rev-vdW-DF2 gives a single Cu impurity on a lattice site in the uppermost plane of the stepped (101̄5) surface of Ru (remark: this method missed its lab check on pure metals) an energy to replace one ruthenium atom with copper using the elemental solids as reservoirs of -0.34 eV and a ΔE_seg (this site minus the equivalent site at 3.9 Å depth) of -1.18 eV.